r²SCAN run on Ba3SrCa2Mg2 in Immm, orthorhombic finished: average DOS within approximately ±0.4 eV of the Fermi level = 1.122 states/eV per atom, mixing energy relative to Ba3Sr3Mg2 and Ba3Ca3Mg2 in the Immm structure = -0.685 meV per atom
AM05 run on Hf5Si3 in P6_3/mcm, hexagonal, Pb substituting for Si (PbSi), 1 in 12 finished: average DOS within approximately ±0.4 eV of the Fermi level = 0.505 states/eV per atom